At the DFT-r2SCAN level, Hf2InB (R-3m) shows a reflectance (450 nm) of 47 %, a reflectance (550 nm) of 47 %, a reflectance (633 nm) of 46 % and a reflectance (650 nm) of 46 %.
According to DFT-r2SCAN, Cu4Sc3Zn2 (C2/m) has a reflectance (450 nm) of 44 %, a reflectance (550 nm) of 54 %, a reflectance (633 nm) of 60 % and a reflectance (650 nm) of 61 %.
According to DFT-r2SCAN, Al9PtSr (P63/mmc) has a reflectance (450 nm) of 69 %, a reflectance (550 nm) of 65 %, a reflectance (633 nm) of 66 % and a reflectance (650 nm) of 65 %.
According to DFT-r2SCAN, Bi3O7Sc (C2221) has a reflectance (450 nm) of 15 %, a reflectance (550 nm) of 20 %, a reflectance (633 nm) of 20 % and a reflectance (650 nm) of 19 %.
At the DFT-r2SCAN level, Ca2InZn3 (Cm) shows a reflectance (450 nm) of 59 %, a reflectance (550 nm) of 67 %, a reflectance (633 nm) of 67 % and a reflectance (650 nm) of 66 %.
According to r²SCAN+rVV10, Y2PtTe (R-3m) has a reflectance (450 nm) of 30 %, a reflectance (550 nm) of 21 %, a reflectance (633 nm) of 37 % and a reflectance (650 nm) of 40 %.
According to DFT-r2SCAN, Cu2HgS3SnTe (Cm) has a reflectance (450 nm) of 27 %, a reflectance (550 nm) of 29 %, a reflectance (633 nm) of 30 % and a reflectance (650 nm) of 30 %.
According to DFT-r2SCAN, AgCaGeSr (F-43m) has a reflectance (450 nm) of 53 %, a reflectance (550 nm) of 50 %, a reflectance (633 nm) of 56 % and a reflectance (650 nm) of 56 %.